Task: estimate the BLYP result for CsKGaCl5 (Imm2) (remark: doubtful: the cell and its end members may not have kept one structure).
Answer: energy of mixing from Cs2GaCl5 and K2GaCl5 in the I4mm structure 5.411 meV/atom